delafossite YCuO2 (R-3m, rhombohedral) was studied in r2SCAN+U, where its density equals 4.99 g/cm³ and its energy above the convex hull of competing phases equals 16 meV atom⁻¹. Within PBEsol, Na2(CO2)(C2O4) (C2/c) is found to have a density of 1.88 g/cm³ and an energy above the convex hull of competing phases of 59 meV atom⁻¹. Within r²SCAN, MgTaN2 (I4_1/amd, tetragonal) is found to have a density of 9.53 g/cm³, an energy above the convex hull of competing phases of 72 meV atom⁻¹, a cohesive energy Ec of 6.10 eV atom⁻¹ and a density of states at the Fermi energy of 0.20 per eV per atom. Within r²SCAN, Co2TiO6 (P2_1/c, monoclinic) is found to have a density of 5.27 g/cm³, an energy above the convex hull of competing phases of 68 meV atom⁻¹, a cohesive energy Ec of 5.25 eV atom⁻¹ and a density of states at the Fermi energy of 0.16 per eV per atom. LiMg2SbP (P3m1, trigonal) was studied in rev-vdW-DF2, where its density equals 3.05 g/cm³, its energy above the convex hull of competing phases equals 197 meV atom⁻¹ and its density of states at the Fermi energy equals 0.44 per eV per atom. Within r2SCAN+U, Cs2Ni2Mo3O12 (P213) is found to have a density of 4.58 g/cm³ and an energy above the convex hull of competing phases of -12 meV atom⁻¹. Pb2Lu2O5 (P-4m2, tetragonal) was studied in r²SCAN, where its density equals 8.96 g/cm³, its energy above the convex hull of competing phases equals 177 meV atom⁻¹ and its cohesive energy Ec equals 5.69 eV atom⁻¹. ordered Cd0.5Zn0.5SiAs2 (I-4, tetragonal) was studied in r²SCAN, where its density equals 4.89 g/cm³, its energy above the convex hull of competing phases equals 11 meV atom⁻¹ and its cohesive energy Ec equals 3.14 eV atom⁻¹.